Computed values

Within r²SCAN+rVV10, tungsten tin sulfide (WSnS4) (space group P-6m2, hexagonal) is found to have a formation energy of -0.51 eV per atom.

lanthanum copper silicide (La3Cu4Si4) (space group I-43m, cubic) was studied in SevenNet-l3i5 (machine-learned potential), where its lowest optical phonon at the zone centre (negative if imaginary) equals 61.07 cm⁻¹.